Calculated properties

Within r2SCAN+rVV10, a surface Ge atom (bonded to H and 2 Ge, and to Zn of the adsorbate; 0.2 Å above the adsorbate-free surface's top heavy atom) beside reacted ZnEt2 (split into C2H5Zn (on Ge) and C2H5 (on Si)) on Si0.5Ge0.5(100)-(2×1) with the dangling bond of every dimer atom saturated by one H (coverage 0.82 × 10¹⁴ cm⁻²) (remark: one random arrangement of the alloy; other products may be lower) is found to have a bond distance R(Ge–H) of 1.55 angstrom, a r(Ge-Ge) of 2.45 angstrom and a Ge–Zn(ads) bond length of 2.36 angstrom.